Computed values

| formula | symmetry | case | functional | remark | defect formation energy [eV] |
|---|---|---|---|---|---|
| trigonal Pt7Cu2 | No. 162 | neutral B in an interstitial position, 27-atom supercell, Pt-rich conditions | PET-MAD-S 1.6 (machine-learned potential) | - | -0.07 |
| tetragonal La3GaO | No. 123 | neutral Ga vacancy, 25-atom cell, chemical potentials of the pure elements | GGA-PBEsol | - | 1.16 |
| orthorhombic Zr3Ti4As4 | No. 71 | neutral Zr vacancy (11-fold site), 33-atom cell, chemical potentials of the pure elements | GGA-PBEsol | - | 2.89 |
| MgPd4As2 | P1 | neutral Mg vacancy (12-fold site), 28-atom cell, from the pure elements | rev-vdW-DF2 | doubtful: it includes the strain energy of another functional's geometry | 1.52 |
| rhombohedral WMo | No. 146 | neutral Mo vacancy (12-fold site), 32-atom supercell, Mo-rich conditions | PET-MAD-S 1.6 (machine-learned potential) | - | 3.02 |
| trigonal Ca6Sn2O | No. 164 | neutral He in an interstitial position, 27-atom cell, chemical potentials of the pure elements | GGA-PBEsol | - | 1.56 |
| tetragonal EuTa2O6 | No. 123 | neutral Ta-on-Eu antisite, 36-atom cell, chemical potentials of the pure elements | r2SCAN meta-GGA | - | 7.30 |
| hexagonal HfRhSn | No. 190 | neutral Rh vacancy (10-fold site), 36-atom cell, chemical potentials of the pure elements | r2SCAN-L | doubtful: it includes the strain energy of another functional's geometry | 2.59 |
| trigonal Cs2LaLuS4 | No. 164 | neutral La vacancy, 32-atom cell, chemical potentials of the pure elements | MACE-MPA-0 (machine-learned potential) | - | 9.37 |
| tetragonal ZrCo4P2 | No. 136 | neutral Zr vacancy, 28-atom cell, chemical potentials of the pure elements | SevenNet-l3i5 (machine-learned potential) | - | 3.57 |
| triclinic In7P4Sb3 | No. 1 | neutral Sb vacancy (site 1 of 3), 28-atom cell, chemical potentials of the pure elements | SevenNet-0 (machine-learned potential) | - | 1.21 |
| triclinic In3Ga3AlSb7 | No. 1 | neutral In interstitial, 28-atom cell, chemical potentials of the pure elements | PET-OMAD-S (machine-learned potential) | - | 1.17 |
| TaSnS2Se2 | P-3m1 | neutral Sn-on-Ta antisite, 24-atom cell, from the pure elements | rev-vdW-DF2 | - | 1.99 |
| tetragonal RhPdZnGa | No. 99 | neutral Rh-on-Pd antisite, 32-atom cell, chemical potentials of the pure elements | GGA-PBEsol | - | -0.11 |
| tetragonal La7Bi3N2 | No. 139 | neutral La vacancy (site 3 of 3), 24-atom cell, chemical potentials of the pure elements | MACE-MPA-0 (machine-learned potential) | - | 1.13 |
| tetragonal Ta5Sb4 | No. 87 | neutral Ta-on-Sb antisite, 27-atom supercell, Sb-rich conditions | PET-MAD-S 1.6 (machine-learned potential) | - | 2.49 |
| orthorhombic TaRuPtPd | No. 47 | neutral Pd-on-Pt antisite, 32-atom cell, chemical potentials of the pure elements | HSE06 hybrid DFT | doubtful: it includes the strain energy of another functional's geometry | 0.55 |
| trigonal Hf5S2Se6Te2 | No. 156 | neutral Se vacancy (site 1 of 6), 45-atom cell, chemical potentials of the pure elements | r2SCAN+D3(BJ)-ATM | doubtful: it includes the strain energy of another functional's geometry | 4.18 |
| rhombohedral Zn7SeTe6 | No. 160 | neutral Se-on-Te antisite (site 5 of 6), 42-atom cell, chemical potentials of the pure elements | optB88-vdW | doubtful: it includes the strain energy of another functional's geometry | -0.69 |
| BaMnWO6 | P312 | neutral O vacancy, 27-atom cell, from the pure elements | MS-B86bl | doubtful: it includes the strain energy of another functional's geometry | 3.05 |
| monoclinic PtNb2S4Se2 | No. 12 | neutral S vacancy (next to 3 Nb), 27-atom cell, chemical potentials of the pure elements | HSE06 hybrid DFT | doubtful: it includes the strain energy of another functional's geometry | 1.84 |
| BaMg11Zn | P-1 | neutral Mg vacancy (next to 2 Ba, 9 Mg and 1 Zn), 26-atom cell, from the pure elements | r2SCAN meta-GGA | - | 0.97 |
| AuCuNi3Sn2 | P1 | neutral Cu vacancy, 35-atom cell, from the pure elements | optB88-vdW | doubtful: it includes the strain energy of another functional's geometry | 0.70 |
| Zr4SnSe10 | - | neutral Se vacancy (site 4 of 5) in a sheet, 30-atom cell, chemical potentials of the pure elements | GGA-PBEsol | - | 0.96 |
| Sr2Ir4InSb3 | P-4m2 | neutral Ir vacancy (site 3 of 3), 40-atom cell, from the pure elements | DFT-LDA | doubtful: it includes the strain energy of another functional's geometry | 0.18 |
| hexagonal VMo2NbSe8 | No. 187 | neutral Se vacancy (site 1 of 4), 36-atom cell, chemical potentials of the pure elements | PET-OMat-S (machine-learned potential) | doubtful: it includes the strain energy of another functional's geometry | 3.04 |
| Sn3Si11 | I-4m2 | neutral Si vacancy (site 6 of 6), 28-atom cell, Sn-rich | PET-MAD-S 1.6 (machine-learned potential) | - | 3.88 |
| hexagonal Ti5Co | No. 194 | neutral Co vacancy, 36-atom supercell, Ti-rich conditions | MS0 | doubtful: it includes the strain energy of another functional's geometry | 1.27 |
| tetragonal Ca2Rh3AlSi4 | No. 115 | neutral Ca interstitial, 30-atom cell, chemical potentials of the pure elements | r2SCAN+SOC | doubtful: it includes the strain energy of another functional's geometry | 3.02 |
| monoclinic TiSn3S6Se2 | No. 5 | neutral Sn-on-Se antisite, 24-atom cell, chemical potentials of the pure elements | GGA-PBEsol | - | 0.19 |
| cubic CaLa3Se4 | No. 221 | neutral Se vacancy (next to 6 La), 32-atom cell, chemical potentials of the pure elements | r2SCAN meta-GGA | - | 5.03 |
| monoclinic sodium hydroxide | - | neutral H vacancy, 24-atom cell, chemical potentials of the pure elements | rSCAN | doubtful: it includes the strain energy of another functional's geometry | 2.71 |